Computed values

A Ga atom (bonded to 4 O; 2.60 Å from the defect) at interstitial H (charge -1; as H on metal; nearest metals Ga at 1.5 Å, Ga at 2.5 Å, Ga at 2.6 Å, Zn at 3.2 Å and Ga at 3.4 Å) in reduced-density amorphous InGaZnO$_{4}$ (ρ = 5.53 g cm⁻³) was studied in r2SCAN (remark: not checked against measurements; a learned potential made the glass; usually not the lowest form at this charge; includes a lasting rearrangement of the glass; without the cell's charged background, about 0.2 eV higher per unit of positive charge; with the core hole its sign may differ), where its Ga 1s binding energy shift in the initial-state approximation, relative to the Ga mean in the pristine film equals -0.20 eV and its initial-state ΔBE(Ga 1s) vs. the same atom without the defect equals 0.15 eV.